{"compound": "clean β-Si₃N₄(0001) surface", "system": "Cl atom (bonded to Si, and to Si of the surface; Cl-Si 2.34 Å, Cl-surface Si 2.24 Å) of intact adsorbed SiHCl3, coverage 0.67 per nm²", "method": "PBEsol ΔSCF on r2SCAN+rVV10 geometries", "remark": "its lab check passed, but had no case like this; the surface is metastable, as it has a lower form; at best metastable, as a reacted form is lower", "binding energy Eb of the chlorine 2p3/2 level with respect to the vacuum level of the surface without adsorbates (calibrated to one measured line) [eV]": 205.96}
{"compound": "dinickel silicide", "space_group": "No. 62", "system": "antimony interstitial defect (Sbᵢ)", "method": "optB86b-vdW on r2SCAN geometries", "remark": "not checked against measurements; it pushes an atom of Si off its site", "E_sol(Sb) vs. bulk Sb [eV]": 5.35}
{"compound": "amorphous gallium-zinc oxide (1:5 Ga:Zn)", "system": "Zn atom (neighbours O at 2.00, 2.08 and 2.19 Å; H at 1.69 Å; nearest metal Zn at 2.71 Å; 1.69 Å from the defect) at an O vacancy with one H 2.8 Å away (charge -1; as H on metal; the missing O was bonded to 1 Ga and 2 Zn; the metals nearest to the vacant site are Zn at 1.5 Å, Ga at 1.6 Å, Zn at 1.9 Å, Zn at 3.2 Å and Zn at 3.5 Å)", "method": "HSE06 on r2SCAN geometries", "remark": "such values missed their lab check; a learned potential made the glass; metals trap two of the electrons, and in HSE06 such forms are almost never as stable as charge +1", "electric quadrupole interaction constant C_Q(⁶⁷Zn) [MHz]": -18.7, "EFG asymmetry parameter η": 0.75}
{"compound": "wurtzite gallium(III) nitride", "space_group": "No. 186", "system": "defect pair of a magnesium dopant on a gallium site and a gallium-site vacancy (Mg_Ga–V_Ga), net spin 2 μB at charge +2 and 1 μB at charge +1", "method": "HSE06 hybrid DFT", "remark": "the same atoms are lower as another defect; such energies were too low in their lab check", "classical (Franck-Condon) emission energy for radiative electron capture at charge +2 [eV]": 2.11, "vertical photoionization energy for hole emission from charge state +2 [eV]": 1.10}
{"compound": "gas-phase ligand scrambling SiH₂F₂ + SiH₄ → 2 SiH₃F", "method": "r2SCAN-D4//ωB97X-D3(BJ)", "remark": "not checked against measurements", "activation enthalpy at 298 K relative to the separated reactants on the singlet surface [kJ/mol]": 157.1}
{"compound": "bare Si(111), with adatoms and rest atoms (2×2)", "system": "surface Si atom (bonded to 3 Si, and to Si of the adsorbate; 1.0 Å below the adsorbate-free surface's top heavy atom) beside reacted SiMe3Cl (split into C3H9Si (on Si) and Cl (on Si)), coverage 0.65 per nm²", "method": "r2SCAN on r2SCAN+rVV10 geometries", "remark": "the real surface's full reconstruction is left out; other products may be lower", "ground-state partial charge on Si from Bader analysis [e]": 0.04, "Bader atomic charge q(Si) in the core-hole final state, hole charge counted [e]": -1.55}
{"compound": "amorphous In-Ga-Zn oxide (In:Ga:Zn = 1:4:1)", "system": "O atom (bonded to 2 Ga and 2 Zn; 3.53 Å from the defect) at interstitial H (charge -1; as a hydroxyl; nearest metals Ga at 2.4 Å, Ga at 2.4 Å, Ga at 2.5 Å, In at 2.6 Å and Ga at 2.8 Å)", "method": "HSE06 on r2SCAN geometries", "remark": "such values missed their lab check; a learned potential made the glass; metals trap two of the electrons, and in HSE06 such forms are almost never as stable as charge +1; includes a lasting rearrangement of the glass", "¹⁷O quadrupole coupling constant (C_Q) [MHz]": 3.89}
{"compound": "rhombohedral BTO", "space_group": "No. 160", "system": "silver dopant on a titanium site (Ag_Ti)", "method": "DD-RSH-CAM", "remark": "less sure for a partly filled d or f shell", "charge-state transition level (−1/−2) referenced to the VBM [eV]": 1.57, "charge-state transition level (−1/−2) under the CBM [eV]": 3.62, "charge-state transition level (−2/−3) referenced to the VBM [eV]": 2.30, "charge-state transition level (−2/−3) under the CBM [eV]": 2.90}
{"compound": "scandium mononitride(2 1 1) surface", "space_group": "No. 225", "system": "15.6 Å slab, with a stepped cut in a cell of 6.36 × 7.79 Å, for the Sc atom 1.30 Å below the outermost atom", "method": "r2SCAN meta-GGA", "remark": "may depend on the slab's thickness", "Bader charge [e]": 1.90, "shortest Sc-N interatomic distance [Å]": 2.073}
{"compound": "bare monoclinic ZrO2(-111)", "system": "Cl atom (bonded to 2 Zr of the surface) of reacted SOCl2 (split into ClOS (on O and Zr) and Cl (on Zr)), coverage 0.75 per nm²", "method": "PBEsol ΔSCF on r2SCAN+rVV10 geometries", "remark": "not checked against measurements; other products may be lower", "Cl 2p3/2 core-electron binding energy shift (ΔCEBE) relative to Cl bound to S in an isolated SOCl₂ molecule [eV]": -3.02}
{"compound": "oxygen vacancy (V_O) in amorphous gallium zinc oxide with Ga:Zn = 5:1", "system": "174-atom sample no. 5", "method": "r2SCAN + transition-state theory", "remark": "a learned potential made the glass; not checked against measurements; corrected for the glass's own relaxation", "log D (base 10, D in cm²/s) for the +2 charge state at 100 °C": -20.2, "log D (base 10, D in cm²/s) for the +2 charge state at 200 °C": -16.4, "log D (base 10, D in cm²/s) for the +2 charge state at 300 °C": -13.9, "log D (base 10, D in cm²/s) for the +2 charge state at 400 °C": -12.1}
{"compound": "amorphous In-Ga-Zn-O (In:Ga:Zn = 1:1:2)", "system": "Zn atom (bonded to 4 O; 3.89 Å from the defect) at an O vacancy holding one H (charge +1; as H on metal; the missing O was bonded to 1 In and 2 Zn; nearest metals Zn at 1.9 Å, Zn at 1.9 Å, In at 2.8 Å, Ga at 3.2 Å and Ga at 3.4 Å)", "method": "LAK on r2SCAN geometries", "remark": "such values missed their lab check; a learned potential made the glass", "electric quadrupole interaction constant C_Q(⁶⁷Zn) [MHz]": 31.7}
{"compound": "reaction Mo(CH2CHCH2)Cp(CO)2* → Mo(CH2CHCH2)(CO)2* + (Cp)* on Mo(321) precovered with 10.8 O per nm²", "system": "1.67 nm² cell", "method": "r2SCAN+rVV10//rev-vdW-DF2", "remark": "the same calculation in rev-vdW-DF2 missed its lab check on clean surfaces' barriers; the barrier may be far too high, as the path may not begin at the reactant's lowest pose; the layer rearranges into a higher form than its reference, and a lower one may exist; the path may rise further; any barrier to entering the layer is left out; only an estimate, as no saddle converged", "transition-state energy referenced to the vapour-phase reactant [eV]": -0.13}
{"compound": "free-standing (111)-cut slab of CaF₂-type CeO₂ (Fm-3m) containing 5 cation planes", "system": "with 2 × (O added as a peroxide) on each face per 51 Å² cell", "method": "r2SCAN+rVV10", "remark": "the same calculation in HSE06 missed its lab check; the k-mesh can miss a band edge", "ionization energy from the bulk VBM averaged over both surfaces [eV]": 7.46}
{"compound": "low quartz (silicon dioxide)", "system": "defect pair of a fluorine dopant on an oxygen site and a hafnium dopant on a silicon site (F_O–Hf_Si), net spin 0 μB at charge +1 and 1 μB at charge 0, in a metastable form at charge 0", "method": "r2SCAN meta-GGA", "remark": "it has rearranged away from the named sites; one charge is never the lowest (negative U); such values missed their lab check", "E_rel (q = +1, from the q = 0 geometry) [eV]": 1.87}
{"compound": "W diffusion in bulk Ir", "method": "RPBE", "remark": "the same calculation in r2SCAN missed its lab check", "energy barrier for migration of the pair formed by W on an Ir site and an Ir vacancy [eV]": 3.08}